With PBE0-D3(BJ)//ωB97X-D3(BJ), we obtain for the gas-phase dissociative electron attachment e⁻ + Ta(NtBu)(NEtMe)2 → Ta(NEtMe)2⁻ + NtBu (remark: not checked against measurements; a ground state's spin is unsure) a reaction threshold energy from thermochemistry at 0 K of 5.76 eV. With DFT-PBEsol, we obtain for diffusion of the Al vacancy along the coincidence interface of NiAl(110) with Ta-terminated WC-type TaN(0001) (13:20 supercell match, relative rotation 16.1°, with the strain (1.5% and -0.6%) applied to TaN) (remark: the same calculation in r2SCAN missed its lab check; an idealized interface; may depend on the cell's width) a defect formation energy at the boundary minus that of the same defect in bulk NiAl of -1.27 eV. With DFT-r2SCAN, we obtain for an O atom (bonded to 1 In, 1 Ga and 1 Zn at 1.91 to 2.06 Å) in low-density amorphous InGaZnO4 (5.53 g/cm³) (sample 1, generated by quenching, no defect introduced) (remark: such values missed their lab check; a learned potential made the glass) a ¹⁷O C_Q of 3.29 MHz and an asymmetry parameter η of the electric field gradient tensor of 0.37. With LAK on r2SCAN geometries, we obtain for a Zn atom (bonded to 4 O; 3.17 Å from the defect) at an O vacancy holding two H (charge +2; as one H on metal and a hydroxyl; the missing O was bonded to 2 In and 1 Ga; nearest metals Ga at 1.7 Å, In at 2.1 Å, Zn at 3.2 Å, In at 3.3 Å and Zn at 3.4 Å) in a-InGaZnO (In:Ga:Zn = 5:1:6) (remark: such values missed their lab check; a learned potential made the glass) a nuclear quadrupole coupling constant C_Q of ⁶⁷Zn of 27.4 MHz.